Calculated properties

Crystal & Symmetry & Theory & Result \\
\hline
Tl$_3$MnV$_2$F$_9$ & #164 & HSE06 hybrid DFT & calculated band-gap energy 2.33 eV \\
CaAg4In6 & I-42m & r2SCAN meta-GGA & shortest Ag–In distance 2.68 Å; shortest Ca–Ag distance 3.39 Å \\
Ca2C2H & C2/c & r2SCAN meta-GGA & minimum C–C interatomic distance 1.28 Å; shortest Ca–H distance 2.40 Å \\
Pd3Cu2Au7 & Fmmm & r2SCAN meta-GGA & imaginary part of the interband dielectric function at 3 eV 9.8; imaginary part of the interband dielectric function at 5 eV 4.7 \\
C15H15ClO6 & P21 & r2SCAN+rVV10 & mean Bader basin volume V$_{Bader}$ of C 8.5 Å³; mean Bader basin volume V$_{Bader}$ of H 6.3 Å³; mean Bader basin volume V$_{Bader}$ of O 16.0 Å³; mean Bader basin volume V$_{Bader}$ of Cl 29.3 Å³ \\
Sr$_3$IrO$_6$ & #148 & r2SCAN meta-GGA & conduction-band effective mass 6.10 mₑ \\
Ho$_3$Pt & #62 & r2SCAN meta-GGA & shortest Ho–Pt distance 2.77 Å \\
LaYRh2Ge4 & Immm & r2SCAN meta-GGA & PDOS(E$_F$) of lanthanum 5d orbitals per eV per atom of La 0.44; PDOS(E$_F$) of lanthanum 4f orbitals per eV per atom of La 0.055; PDOS(E$_F$) of yttrium 4d orbitals per eV per atom of Y 0.31; PDOS(E$_F$) of rhodium 4d orbitals per eV per atom of Rh 0.33; PDOS(E$_F$) of germanium 4s orbitals per eV per atom of Ge 0.021; PDOS(E$_F$) of germanium 4p orbitals per eV per atom of Ge 0.22 \\
Ba6Pt2Se & R3 & r2SCAN meta-GGA & density of electronic states at ε$_F$ 0.75 per eV per atom \\
Ba$_4$Ir$_3$Ag & #6 & r2SCAN meta-GGA & stiffness coefficient c$_{44}$ 15.4 GPa; stiffness coefficient c$_{55}$ 14.5 GPa; stiffness coefficient c$_{66}$ 17.0 GPa; stiffness coefficient c$_{15}$ -5.4 GPa; stiffness coefficient c$_{25}$ -1.5 GPa; stiffness coefficient c$_{35}$ 0.4 GPa \\
C14 ScFe$_2$ & - & r2SCAN meta-GGA & imaginary part of the interband dielectric function at 3 eV 14; imaginary part of the interband dielectric function at 5 eV 7.8 \\
NbVAl & Pnma & r2SCAN meta-GGA & magnitude of C$_Q$(V) 4.20 MHz; highest-frequency V NQR line 0.892 MHz; V$_{zz}$ at the Al nucleus 1.07 ×10²¹ V/m²; EFG asymmetry (Al) 0.60; magnitude of C$_Q$(Al) 3.78 MHz; highest-frequency Al NQR line 1.07 MHz \\
Y$_3$Ag$_2$Si$_3$ & #63 & r2SCAN meta-GGA & ρλ along the worst axis 68.3 ×10⁻¹⁶ Ω m²; degree of transport spin polarisation 23 % \\
La$_2$FeRu$_2$ & #71 & r2SCAN meta-GGA & PDOS(E$_F$) of lanthanum 5d orbitals per eV per atom of La 0.37; PDOS(E$_F$) of lanthanum 4f orbitals per eV per atom of La 0.040; PDOS(E$_F$) of iron 3d orbitals per eV per atom of Fe 0.33; PDOS(E$_F$) of ruthenium 4d orbitals per eV per atom of Ru 0.39 \\
Pd$_2$Ag$_8$Au & #12 & r2SCAN meta-GGA & spectral reflectance R(λ) at 450 nm 56 %; spectral reflectance R(λ) at 550 nm 63 %; spectral reflectance R(λ) at 633 nm 70 %; spectral reflectance R(λ) at 650 nm 71 % \\
CsSrMoF$_6$ & #74 & HSE06 hybrid DFT & calculated direct gap E$_g$^dir 3.86 eV \\